At the HSEsol level, hexagonal Lu$_4$SnC$_2$Sb (P-6m2) (remark: without LO-TO splitting) shows a highest zone-center phonon of 526 cm⁻¹.